## m-ZrO2 (001) slab in vacuum (P21/c, 6 cation layers), Be-doped on Zr sites in a 2×1 cell, 1 Be and 1 O vacancy per 54 Å² cell, bare, dopants in the outermost cation layer
r2SCAN+rVV10 results
remark: this method missed its lab check; the doped film is only metastable with the dopants in the middle
segregation energy from the film's middle (negative if favorable): -1.868 eV per Be

## a free-standing (101) film of 6 cation layers cut from tetragonal (P42/nmc) Hf0.5Zr0.5O2, indexed on a 3.6 × 3.6 × 5.2 Å cell, Hf and Zr in alternate planes, bare, doped with 1 Be for Hf and 1 O vacancy per 45 Å² cell, dopants in the outermost cation layer
PBEsol on r2SCAN+rVV10 geometries results
remark: the same calculation in r2SCAN+rVV10 missed its lab check; the doped film is only metastable; the doped film is only metastable with the dopants in the middle; includes a rearrangement of a face with the dopants in the middle
segregation energy from the film's middle (negative if favorable): -1.333 eV per Be